Simulation summary

Calculations on the S(F) defect (3-fold site) in rhombohedral LiSr3Be3B3O9F4 (space group R3m, no. 160) (1 in 8) with DFT-r2SCAN yield a net spin moment of the cell of 1 μB and a largest spin moment on one atom of 0.413 μB.
With r²SCAN+D4, we obtain for the neutral Va(Al) defect (site 2 of 2) in triclinic ZnAl2Se3Te (space group P1, no. 1) (35-atom cell) a net spin moment of the cell of 1 μB and a largest spin moment on one atom of 0.307 μB.